First-principles data

We ran DFT-LDA on the (110) surface of CsCl (Pm-3m) (8.4 Å film) and found that its mean distance to the nearest neighbour is 3.413 Å, its distance between the film's outermost nuclei is 5.555 Å and its shortest distance between two atoms is 3.410 Å. We ran r²SCAN on orthorhombic PtRu (Pmn21) and found that its density of states within about 0.2 eV of the Fermi level is 1.171 states/eV per atom. When the (001) surface of scheelite-type ZrSiO4 (film 5.3 angstroms in thickness) is calculated with RPBE, the calculated smallest direct gap is 3.885 eV. We ran GGA-PBE on Si_Sb in tetragonal ordered In0.5Al0.5Sb (I-42d) (1 in every 16 substituted) (remark: doubtful: it includes the strain energy of another functional's geometry) and found that its substitution energy is 1.1 eV.